First-principles data

ZnInGaSe4 (I-4, no. 82) | r²SCAN | electronic contribution to the dielectric constant: 6.81 | lowest Γ-point optical vibrational wavenumber: 71 cm^-1 | maximum zone-center phonon frequency with LO-TO splitting: 275 cm^-1
Ra3Ga3NbSi2O14 (P1, no. 1) | r²SCAN | electronic contribution to the dielectric constant: 3.42 | lowest Γ-point optical vibrational wavenumber: 65 cm^-1 | maximum zone-center phonon frequency with LO-TO splitting: 1035 cm^-1 | average polar-mode frequency ⟨ω⟩: 140 cm^-1
LiPH2S2 (C2/m) | r²SCAN | electronic contribution to the dielectric constant: 3.56
LuPaO4 (I41/amd, no. 141) | r²SCAN | electronic contribution to the dielectric constant: 5.09 | lowest Γ-point optical vibrational wavenumber: 111 cm^-1 | maximum zone-center phonon frequency with LO-TO splitting: 674 cm^-1
ScAl3C3 (R3m, no. 160) | r²SCAN | electronic contribution to the dielectric constant: 9.58 | lowest optical phonon frequency: 176 cm^-1 | maximum zone-center phonon frequency with LO-TO splitting: 829 cm^-1 | highest principal index of refraction: 3.10 | maximum principal-axis Born charge Z* for Sc: 3.70 e
Ba3B2C4N4 (C2/m) | r²SCAN | electronic contribution to the dielectric constant: 5.22
Na4Al3Ge3O12I sodalite | r²SCAN | electronic contribution to the dielectric constant: 2.46 | lowest Γ-point optical vibrational wavenumber: 39 cm^-1 | maximum zone-center phonon frequency with LO-TO splitting: 965 cm^-1 | average polar-mode frequency ⟨ω⟩: 114 cm^-1
LiSi5BO12 (P21) | r²SCAN | electronic contribution to the dielectric constant: 2.13
α-lithium antimonide | r²SCAN | electronic contribution to the dielectric constant: 7.16 | lowest Γ-point optical vibrational wavenumber: 58 cm^-1 | maximum zone-center phonon frequency with LO-TO splitting: 426 cm^-1 | average polar-mode frequency ⟨ω⟩: 215 cm^-1
CaCd2As2 (P-3m1, no. 164) | r²SCAN | electronic contribution to the dielectric constant: 11.63 | lowest Γ-point optical vibrational wavenumber: 65 cm^-1 | maximum zone-center phonon frequency with LO-TO splitting: 218 cm^-1 | average polar-mode frequency ⟨ω⟩: 149 cm^-1
BiSbO3 (P21/m, no. 11) | r²SCAN | electronic contribution to the dielectric constant: 5.26
RbCaBr3 (rubidium calcium bromide) (Pnma, no. 62) | r²SCAN | electronic contribution to the dielectric constant: 2.86
Nd2Ti3O9 (C2/m, no. 12) | r²SCAN | electronic contribution to the dielectric constant: 5.52 | lowest Γ-point optical vibrational wavenumber: 52 cm^-1 | maximum zone-center phonon frequency with LO-TO splitting: 1032 cm^-1 | average polar-mode frequency ⟨ω⟩: 150 cm^-1
LiSc(SO4)2 (R3, no. 146) | r²SCAN | electronic contribution to the dielectric constant: 2.50
NbNS (Pmmn, no. 59) | r²SCAN | electronic contribution to the dielectric constant: 12.21
RuAsP (P21/c, no. 14) | r²SCAN | electronic contribution to the dielectric constant: 18.58
Rb2ZnTe2 (Pmmn) | r²SCAN | electronic contribution to the dielectric constant: 4.54
LaP3O9 (P21/c) | r²SCAN | electronic contribution to the dielectric constant: 2.66 | lowest Γ-point optical vibrational wavenumber: 27 cm^-1 | maximum zone-center phonon frequency with LO-TO splitting: 1348 cm^-1
V2Te4O13 (P21/c) | r²SCAN | electronic contribution to the dielectric constant: 4.68
α-germanium selenide (Pnma, no. 62) | r²SCAN | electronic contribution to the dielectric constant: 12.69
KInO2 (I-42d, no. 122) | r²SCAN | electronic contribution to the dielectric constant: 3.33 | lowest Γ-point optical vibrational wavenumber: 97 cm^-1 | maximum zone-center phonon frequency with LO-TO splitting: 653 cm^-1 | average polar-mode frequency ⟨ω⟩: 145 cm^-1
SrIBr (strontium bromide iodide) (Pbcm, no. 57) | r²SCAN | electronic contribution to the dielectric constant: 3.62
K3Ba3AsP2 (P-62m) | r²SCAN | electronic contribution to the dielectric constant: 7.08 | lowest Γ-point optical vibrational wavenumber: 46 cm^-1 | maximum zone-center phonon frequency with LO-TO splitting: 223 cm^-1 | average polar-mode frequency ⟨ω⟩: 51 cm^-1
WSb2O6 (P21/c, no. 14) | r²SCAN | electronic contribution to the dielectric constant: 6.35